Simulation summary

DFT-HSE06 predicts that Zn at an interstitial site in orthorhombic GeSe has a d_min(Zn–Se), q = +2 of 2.43 Å and a d_min(Zn–Ge), q = 0 of 2.43 Å.